Calculated properties

1. L21 InPd₂Ti: GAM density of states within about 0.2 eV of the Fermi level 0.888 states/eV per atom, mean Fermi velocity 2.608 10⁵ m/s
2. Au2SnSb (R3m): DFT-HSE06 density of states within about 0.2 eV of the Fermi level 0.427 states/eV per atom, mean Fermi velocity 9.989 10⁵ m/s
3. AgAlIrZr (#216): PBEsol+SOC density of states within about 0.2 eV of the Fermi level 0.697 states/eV per atom
4. C₂InTi₄Zn (#187): optB88-vdW density of states within about 0.2 eV of the Fermi level 0.627 states/eV per atom